Calculated properties

BaSrIrGa (R3m) by r²SCAN -> computed Eg 0.00 eV
ZrTi2Nb6 (C2/m), (110) surface, 8.3 Å film by GGA-PBEsol -> computed Eg 0.00 eV